| Compound | Symmetry | System | Functional | Remark | Result |
|---|---|---|---|---|---|
| ScGaN2 | R-3m | on the lattice of InGaN2 | DFT-PBE | - | elastic constant C11 324.0 GPa; elastic constant C12 96.46 GPa; elastic constant C13 34.10 GPa; elastic constant C33 347.4 GPa; elastic constant C44 34.50 GPa |
| Sn3C2Ge | P3m1 | - | MACE-MPA-0 (machine-learned potential) | - | elastic constant C11 108.7 GPa; elastic constant C12 59.29 GPa; elastic constant C13 57.06 GPa; elastic constant C33 109.4 GPa; elastic constant C44 -12.91 GPa |
| ScFeBC | P4mm | - | MACE-MPA-0 (machine-learned potential) | - | elastic constant C11 225.1 GPa; elastic constant C12 124.3 GPa; elastic constant C13 97.44 GPa; elastic constant C33 298.0 GPa; elastic constant C44 -22.53 GPa |
| SrCaZr₂O₆ | P4/mmm | - | MACE-MPA-0 (machine-learned potential) | - | elastic constant C11 319.0 GPa; elastic constant C12 80.89 GPa; elastic constant C13 77.76 GPa; elastic constant C33 321.9 GPa; elastic constant C44 -6.10 GPa |
| β-Ti | - | - | DFT (LDA) | doubtful: the cell is unstable against strain in DFT | elastic constant C11 107.8 GPa; elastic constant C12 125.3 GPa; elastic constant C44 32.73 GPa |
| B2 TiPd | - | - | DFT-PBE | doubtful: the cell is unstable against strain in DFT | elastic constant C11 142.3 GPa; elastic constant C12 163.4 GPa; elastic constant C44 45.95 GPa |
| RuZr2N3 | P-3m1 | - | SevenNet-l3i5 (machine-learned potential) | - | elastic constant C11 314.6 GPa; elastic constant C12 266.3 GPa; elastic constant C13 184.9 GPa; elastic constant C33 292.3 GPa; elastic constant C44 23.19 GPa |
| Pt4Mn3Al | Im-3m | on the lattice of Ni4Mn3Al | MACE-MPA-0 (machine-learned potential) | - | elastic constant C11 344.0 GPa; elastic constant C12 402.1 GPa; elastic constant C44 222.3 GPa |
| Ni₂AgSn | F4̄3m | - | RPBE | doubtful: the cell is unstable against strain in DFT | elastic constant C11 112.4 GPa; elastic constant C12 126.8 GPa; elastic constant C44 63.76 GPa |
| LaYNb₂O₈ | I4̄ | - | SevenNet-l3i5+D3(BJ) (machine-learned potential) | - | elastic constant C11 203.5 GPa; elastic constant C12 116.6 GPa; elastic constant C13 74.49 GPa; elastic constant C33 174.4 GPa; elastic constant C44 34.16 GPa |
| CsYTi₂O₆ | P4/mmm | - | SevenNet-0 (machine-learned potential) | - | elastic constant C11 255.8 GPa; elastic constant C12 127.5 GPa; elastic constant C13 101.3 GPa; elastic constant C33 333.0 GPa; elastic constant C44 -217.3 GPa |
| YNbSe₄ | P4̄m2 | - | MACE-MPA-0 (machine-learned potential) | doubtful | elastic constant C11 73.14 GPa; elastic constant C12 62.56 GPa; elastic constant C13 54.97 GPa; elastic constant C33 140.8 GPa; elastic constant C44 4.74 GPa |
| Fe₃GaP | Pm3̄m | - | PET-OMat-S (machine-learned potential) | - | elastic constant C11 243.4 GPa; elastic constant C12 -1.47 GPa; elastic constant C44 -10.27 GPa |
| In2O | Pn-3m | - | PET-MAD-S 1.6 (machine-learned potential) | - | elastic constant C11 89.52 GPa; elastic constant C12 57.09 GPa; elastic constant C44 -1.17 GPa |
| HfSnN₂F₂ | P4̄m2 | - | DFT-PBEsol | doubtful: the cell is unstable against strain in DFT | elastic constant C11 318.8 GPa; elastic constant C12 174.5 GPa; elastic constant C13 75.37 GPa; elastic constant C33 264.4 GPa; elastic constant C44 -112.1 GPa |
| Nb | Fm-3m | - | DFT-PBE | doubtful: the cell is unstable against strain in DFT | elastic constant C11 -18.47 GPa; elastic constant C12 255.4 GPa; elastic constant C44 -51.48 GPa |
| WAs | I41md | - | SevenNet-0 (machine-learned potential) | - | elastic constant C11 215.7 GPa; elastic constant C12 231.0 GPa; elastic constant C13 186.8 GPa; elastic constant C33 195.5 GPa; elastic constant C44 11.08 GPa |
| PdCoNi₂ | F4̄3m | - | PET-OMat-S (machine-learned potential) | - | elastic constant C11 122.6 GPa; elastic constant C12 201.2 GPa; elastic constant C44 101.6 GPa |
| Mo | Fm-3m | - | DFT-PBE | doubtful: the cell is unstable against strain in DFT | elastic constant C11 108.7 GPa; elastic constant C12 305.9 GPa; elastic constant C44 -17.29 GPa |
| TiVHg | I4mm | - | PET-OMat-S (machine-learned potential) | - | elastic constant C11 195.1 GPa; elastic constant C12 57.16 GPa; elastic constant C13 90.65 GPa; elastic constant C33 157.5 GPa; elastic constant C44 -16.06 GPa |
| CsCuVN₂ | P4̄m2 | - | PET-OMat-S (machine-learned potential) | - | elastic constant C11 157.0 GPa; elastic constant C12 65.91 GPa; elastic constant C13 25.50 GPa; elastic constant C33 107.8 GPa; elastic constant C44 -19.35 GPa |
| NbMo3 | Pm-3m | - | DFT-PBEsol | doubtful: the cell is unstable against strain in DFT | elastic constant C11 -25.40 GPa; elastic constant C12 360.3 GPa; elastic constant C44 -145.7 GPa |
| LaScS3 | P3m1 | - | SevenNet-l3i5 (machine-learned potential) | doubtful: it relaxed to a cell whose proportions differ from the given one's by over 8% | elastic constant C11 63.04 GPa; elastic constant C12 64.69 GPa; elastic constant C13 37.08 GPa; elastic constant C33 45.27 GPa; elastic constant C44 26.65 GPa |
| MgGeSi₂O₆ | R3 | - | MACE-MPA-0 (machine-learned potential) | doubtful: it relaxed to a cell whose proportions differ from the given one's by over 8% | elastic constant C11 225.2 GPa; elastic constant C12 77.61 GPa; elastic constant C13 4.89 GPa; elastic constant C33 41.67 GPa; elastic constant C44 -12.89 GPa |